1. BeAg2SiTe4 (I-4, no. 82), Fe-for-Si substitution (Fe_{Si}), site fraction 1/4: DFT-PBEsol substitutional energy 1.09 eV
2. magnesium dititanate (C2/c, no. 15), Bi-for-Ti substitution (Bi_{Ti}), site fraction 1/12: DFT-PBEsol net spin magnetic moment per cell 1 μ_B, maximum local spin moment 0.145 μ_B